Compound & Space group & Theory & Remark & Theoretical VBM–CBM gap [eV] & expt. \\
\hline
MoO3 & Pna21 & GW (G0W0@r²SCAN) & - & 3.4 & MoO3 (Pnma): band gap = 2.9 eV \\
NpPbNa$_2$Br$_8$ & No. 10 & DFT-HSE06 & - & 1.7 & - \\
AuLaO & No. 166 & DFT-HSE06 & - & 0.9 & - \\
Pt$_5$YSb & No. 123 & DFT-r2SCAN & - & 0.0 & - \\
Au$_2$CaSi & No. 63 & DFT-r2SCAN & - & 0.0 & - \\
HgBiSb & C2/m & DFT-HSE06 & - & 0.0 & - \\
Pd$_2$SI$_2$ & No. 141 & r²SCAN+rVV10 & - & 0.7 & - \\
Pb$_2$Hg$_2$SrBa & No. 156 & DFT-HSE06 & - & 0.0 & - \\
IrCaCsCl$_6$ & No. 149 & r²SCAN+rVV10 & - & 2.6 & - \\
Pu$_3$TlBr$_8$ & No. 166 & DFT-HSE06 & - & 0.0 & - \\
B2 AgSc & - & DFT-r2SCAN & - & 0.0 & - \\
PtRh$_2$V & No. 38 & DFT-r2SCAN & - & 0.0 & - \\
C$_3$H$_8$ON$_2$ & No. 43 & DFT-HSE06 & - & 5.9 & - \\
Ba$_5$P$_4$ & No. 64 & GW (G0W0@r²SCAN) & - & 1.7 & - \\
Ce$_2$SiS$_5$ & No. 14 & DFT-r2SCAN & - & 0.5 & band gap = 2.34 eV (monoclinic) \\
La2P4O13 & C2/c & DFT-r2SCAN & - & 5.5 & - \\
Ca2FeN2 & Pnma & DFT-HSE06 & - & 1.6 & - \\
Na3CoMn3S8 & R-3m & DFT-HSE06 & - & 0.0 & - \\
Cr$_2$AgCs$_3$O$_8$ & No. 164 & DFT-HSE06 & - & 4.2 & - \\
ZnCa$_8$Sr$_2$ & No. 12 & DFT-r2SCAN & - & 0.0 & - \\
Na2ErYTe4 & P2/m & DFT-HSE06 & 4f levels left out & 1.8 & - \\
PuAc$_2$K$_3$S$_6$ & No. 12 & DFT-HSE06 & - & 2.8 & - \\
Au$_5$La$_4$Sr & No. 123 & DFT-r2SCAN & - & 0.0 & - \\
MgFe2F6 & Pnnm & DFT-HSE06 & - & 3.8 & - \\